Computed values

compound, case, functional, remark, q_Bader(Mn) [e], total spin moment M_tot [μB]
interstitially incorporated Mn in amorphous Si3N4, "in the +1 charge state, mean over the most stable site of each cell", r²SCAN, a learned potential made the glass; the guest binds to a flaw of the glass in some cells, 1.29, 4